[DFT-LDA] an antiparallel bilayer of GaSe-type AlS on H-MoTe2 sliding from AbA BaaB to AbA CbbC stacking, sites lettered from the bottom, anions in capitals, strained to a common lattice (remark: not checked against measurements): unit cell length a = 3.489 Å, electrostatic potential step change (top − bottom, in vacuum) = 48.7 mV, switchable 2D polarization (half the absolute change in out-of-plane dipole moment per unit area) = 0.215 pC/m, sliding barrier (out of AbA BaaB stacking) = 25.44 meV per unit cell, sliding barrier per area (out of AbA BaaB stacking) = 2.414 meV/Å², sliding barrier (out of AbA CbbC stacking) = 4.19 meV per unit cell
[r2SCAN+rVV10] stack of α-In2Se3 (fourfold side down), α-In2Se3 (fourfold side up) and α-In2Se3 (fourfold side down) (bottom to top) in AbBcA CaBbC AbBcA stacking, sites lettered from the bottom, anions in capitals (remark: not checked against measurements): in-plane lattice parameter a constrained to the monolayer value = 4.028 Å, magnitude of the electrostatic potential step across a lone α-In2Se3 layer on this lattice = 1.364 V, interlayer binding energy E_b per interface = 15.52 meV Å⁻², dipole potential step (upper vacuum relative to lower vacuum) = -1364.8 mV, out-of-plane 2D polarisation (positive upwards) = -12.084 pC/m
[DFT-LDA] a bilayer of H-MoSTe (Te-Mo-S from the bottom) on WSe2 sliding from AbA BaB to AbA CbC stacking, sites lettered from the bottom, anions in capitals, strained to a common lattice (remark: not checked against measurements): unit cell length a = 3.271 Å, electrostatic potential step change (top − bottom, in vacuum) = 29.8 mV, switchable 2D polarization (half the absolute change in out-of-plane dipole moment per unit area) = 0.132 pC/m, energy barrier along the sliding pathway from the AbA BaB-stacked structure = 52.31 meV per unit cell, sliding energy barrier per unit area from AbA BaB stacking = 5.643 meV Å⁻², interlayer sliding barrier starting from AbA CbC stacking = 0.36 meV per unit cell
[DFT-LDA] bilayer of GaSe-type In2SSe (Se-In-In-S from the bottom) on InSe sliding from AbbA BccB to AbbA CaaC stacking, sites lettered from the bottom, anions in capitals, strained to a common lattice (remark: not checked against measurements): unit cell length a = 3.913 Å, electrostatic potential step change (top − bottom, in vacuum) = 37.2 mV, switchable 2D polarization (half the absolute change in out-of-plane dipole moment per unit area) = 0.165 pC/m, sliding barrier (out of AbbA CaaC stacking) = 20.01 meV per unit cell, sliding barrier per area (out of AbbA CaaC stacking) = 1.509 meV/Å², sliding barrier (out of AbbA BccB stacking) = 19.50 meV per unit cell
[rev-vdW-DF2] 4-layer MoSe2 with AbA CaC AbA BcB stacking, sites lettered from the bottom, anions in capitals (remark: not checked against measurements): in-plane lattice parameter a constrained to the monolayer value = 3.294 Å, interlayer binding energy E_b per interface = 22.60 meV Å⁻², dipole potential step (upper vacuum relative to lower vacuum) = -54.9 mV, out-of-plane 2D polarisation (positive upwards) = -0.486 pC/m
[optB86b-vdW] bilayer of WSSe (Se-W-S from the bottom) on WSe2 sliding from AbA BcB to AbA CaC stacking, sites lettered from the bottom, anions in capitals, strained to a common lattice (remark: not checked against measurements): unit cell length a = 3.262 Å, electrostatic potential step change (top − bottom, in vacuum) = 86.9 mV, switchable 2D polarization (half the absolute change in out-of-plane dipole moment per unit area) = 0.385 pC/m
[r2SCAN+rVV10] 4-layer stack of BN in Ab Bc Ca Bc stacking, sites lettered from the bottom, anions in capitals: in-plane lattice parameter a constrained to the monolayer value = 2.498 Å, dipole potential step (upper vacuum relative to lower vacuum) = 123.2 mV, out-of-plane 2D polarisation (positive upwards) = 1.091 pC/m
[DFT-LDA] parallel-oriented WSe2 bilayer during a lateral shift of its top layer from AbA BcB to AbA CaC stacking, under a vertical pressure of 4 GPa, sites lettered from the bottom, anions in capitals (remark: not checked against measurements): in-plane lattice parameter a constrained to the monolayer value = 3.252 Å, electrostatic potential step change (top − bottom, in vacuum) = 231.5 mV, switchable 2D polarization (half the absolute change in out-of-plane dipole moment per unit area) = 1.025 pC/m, sliding energy barrier = 47.13 meV per unit cell, area-normalized sliding barrier = 5.144 meV Å⁻², peak interlayer shear stress τ_max = 1381 MPa
[optB86b-vdW] WSe2-on-WSe2-on-MoSe2 trilayer whose layers occupy AbA, CaC and AbA sites, sites lettered from the bottom, anions in capitals, strained to a common lattice (remark: not checked against measurements): unit cell length a = 3.295 Å, interlayer binding energy E_b per interface = 24.79 meV Å⁻², dipole potential step (upper vacuum relative to lower vacuum) = 41.4 mV, out-of-plane 2D polarisation (positive upwards) = 0.367 pC/m
[DFT-LDA] 5-layer stack of WS2 in AbA BcB CbC BcB CbC stacking, sites lettered from the bottom, anions in capitals (remark: not checked against measurements): in-plane lattice parameter a constrained to the monolayer value = 3.131 Å, dipole potential step (upper vacuum relative to lower vacuum) = -79.1 mV, out-of-plane 2D polarisation (positive upwards) = -0.700 pC/m
[rev-vdW-DF2] 4-layer stack of H-MoTe2 in AbA CaC AcA CbC stacking, sites lettered from the bottom, anions in capitals (remark: not checked against measurements): in-plane lattice parameter a constrained to the monolayer value = 3.523 Å, interlayer binding energy E_b per interface = 23.19 meV Å⁻², dipole potential step (upper vacuum relative to lower vacuum) = 0.0 mV, out-of-plane 2D polarisation (positive upwards) = 0.000 pC/m
[optB86b-vdW] parallel bilayer of PtS2 sliding from AbC AbC to AbC BcA stacking, sites lettered from the bottom, anions in capitals (remark: not checked against measurements): in-plane lattice parameter a constrained to the monolayer value = 3.544 Å